Calculated properties

We ran r2SCAN on the (101̄0) face of In₃PtIr₂Mg₃ in #189 (slab thickness = 6.6 Å) (remark: doubtful) and found that its density of states within about 0.2 eV of the Fermi level is 0.505 states/eV per atom.
When the (110) surface of RuCo4Ni3 in Pmm2 (10.1 Å film) is calculated with PBEsol, the density of states within about 0.2 eV of the Fermi level is 1.359 states/eV per atom, the spin polarisation near the Fermi level is -40.56 % and the largest spin moment on one atom is 1.823 μB.
We ran LDA on the (110) face of Zr₂ScMg in #99 (slab thickness = 11.1 Å) and found that its density of states within about 0.2 eV of the Fermi level is 1.580 states/eV per atom.
When the (100) face of AlNi₂Ti₂ in #127 (slab thickness = 10.1 Å) is calculated with r2SCAN, the density of states within about 0.2 eV of the Fermi level is 0.895 states/eV per atom.
When the (101̄0) face of Al₄NiPt₂ in #166 (slab thickness = 4.8 Å) is calculated with PBEsol, the density of states within about 0.2 eV of the Fermi level is 0.438 states/eV per atom.
We ran r2SCAN on the (101) surface of Ti4Ru5Al in P4/mmm (6.0 Å film) and found that its density of states within about 0.2 eV of the Fermi level is 0.447 states/eV per atom.
We ran WC on the (010) face of Cu₃Co in #12 (slab thickness = 6.1 Å) and found that its density of states within about 0.2 eV of the Fermi level is 0.909 states/eV per atom, its spin polarisation near the Fermi level is -63.80 % and its largest spin moment on one atom is 1.850 μB.
We ran r2SCAN on the (001) face of Pt₈Fe₂Mn in #12 (slab thickness = 11.8 Å) and found that its density of states within about 0.2 eV of the Fermi level is 0.674 states/eV per atom, its spin polarisation near the Fermi level is -23.57 % and its largest spin moment on one atom is 4.110 μB.
When the (110) face of CoIr₂Ru in #123 (slab thickness = 3.8 Å) is calculated with HISS, the density of states within about 0.2 eV of the Fermi level is 0.612 states/eV per atom, the spin polarisation near the Fermi level is -0.12 % and the largest spin moment on one atom is 2.134 μB.
We ran TM on the (11-20) surface of RbMoTeO6 in P312 (5.3 Å film) (remark: doubtful: the cell's symmetry or starting geometry may have kept it from a lower structure) and found that its density of states within about 0.2 eV of the Fermi level is 0.046 states/eV per atom.
When Ag3Te in P63/mmc is calculated with mBEEF, the density of states within about 0.2 eV of the Fermi level is 0.170 states/eV per atom.
When the (110) face of Ni₅ZrSc₄ in #123 (slab thickness = 8.8 Å) is calculated with PBEsol, the density of states within about 0.2 eV of the Fermi level is 0.745 states/eV per atom.
We ran PBEsol on a (001) surface slab of RhMg₂Ca₈ (about 13 Å thick, orientation given in the ordered crystal's axes, with barium in place of the outermost calcium) and found that its density of states within about 0.2 eV of the Fermi level is 1.044 states/eV per atom.
When the (100) face of Fe₂CaSiP in #107 (slab thickness = 3.9 Å) is calculated with PBEsol, the density of states within about 0.2 eV of the Fermi level is 0.991 states/eV per atom, the spin polarisation near the Fermi level is -44.19 % and the largest spin moment on one atom is 1.601 μB.
We ran HSE06 on the (100) surface of Ag2Zn3Ga2 in C2/m (13.0 Å film) (remark: doubtful) and found that its density of states within about 0.2 eV of the Fermi level is 0.295 states/eV per atom.
We ran LDA on an isolated sheet of titanium disulphide (TiS₂) in #186 (1 layer thick) and found that its density of states within about 0.2 eV of the Fermi level is 0.214 states/eV per atom.